{"formula": "Hf₅Te₄", "sg": "I4/m", "case": "Sn atom occupying a Hf lattice site (13-fold site), 1 out of 15", "xc": "r²SCAN", "substitution energy [eV]": 2.08}
{"formula": "Sr₂TaNbO₆", "sg": "P4/mmm", "xc": "HSE06", "density of states within about 0.4 eV of the Fermi energy [states/eV per atom]": 0.192}
{"formula": "CaInAs(110) surface", "sg": "P4/nmm", "case": "11.7 Å thin film", "xc": "PET-OMAD-S (machine-learned potential)", "surface formation energy [J/m2]": 0.39}
{"formula": "beta1-Cu₃Al", "sg": "Fm3̄m", "case": "Ru atom occupying a Cu lattice site (next to 4 Al and 4 Cu), 1 out of 24", "xc": "GGA-PBEsol", "density of states within about 0.4 eV of the Fermi energy [states/eV per atom]": 0.252}